Computed values

MgAg2Au (space group I-4m2)
functional: DFT (r2SCAN)
absorptive part ε2 of the interband dielectric function averaged from 800 to 2500 nm: 20

Ir2AuB2 (space group I4/mmm)
functional: DFT (r2SCAN)
absorptive part ε2 of the interband dielectric function averaged from 800 to 2500 nm: 22

TaWTe4 (space group Pmn21)
functional: r2SCAN+rVV10
absorptive part ε2 of the interband dielectric function averaged from 800 to 2500 nm: 16

YCo2Ga5 (space group Immm)
functional: DFT (r2SCAN)
absorptive part ε2 of the interband dielectric function averaged from 800 to 2500 nm: 33

ScNi6Ge6 (space group P6/mmm)
functional: DFT (r2SCAN)
absorptive part ε2 of the interband dielectric function averaged from 800 to 2500 nm: 36

Cu2Au8Zn (space group C2/m)
functional: DFT (r2SCAN)
absorptive part ε2 of the interband dielectric function averaged from 800 to 2500 nm: 19

TaPdTe5 (space group Cmcm)
functional: r2SCAN+rVV10
absorptive part ε2 of the interband dielectric function averaged from 800 to 2500 nm: 23

Zr2AgIn2 (space group C2/m)
functional: DFT (r2SCAN)
absorptive part ε2 of the interband dielectric function averaged from 800 to 2500 nm: 41

La6GeS5 (space group C2/m)
functional: r2SCAN+rVV10
absorptive part ε2 of the interband dielectric function averaged from 800 to 2500 nm: 3.2

Sc3Ni4Ge4 (space group Immm)
functional: DFT (r2SCAN)
absorptive part ε2 of the interband dielectric function averaged from 800 to 2500 nm: 23

NbWRhIr (space group I-4m2)
functional: DFT (r2SCAN)
absorptive part ε2 of the interband dielectric function averaged from 800 to 2500 nm: 18

LaNiSiH (space group P4/nmm)
functional: DFT (r2SCAN)
absorptive part ε2 of the interband dielectric function averaged from 800 to 2500 nm: 14

Ca2Pt3Au4 (space group Fmmm)
functional: DFT (r2SCAN)
absorptive part ε2 of the interband dielectric function averaged from 800 to 2500 nm: 40

ScPd5Cu2 (space group Pbam)
functional: DFT (r2SCAN)
absorptive part ε2 of the interband dielectric function averaged from 800 to 2500 nm: 44

Mg3Rh2IrSn3 (space group P-62m)
functional: DFT (r2SCAN)
absorptive part ε2 of the interband dielectric function averaged from 800 to 2500 nm: 32

Pd8Ga2Al (space group Immm)
functional: DFT (r2SCAN)
absorptive part ε2 of the interband dielectric function averaged from 800 to 2500 nm: 40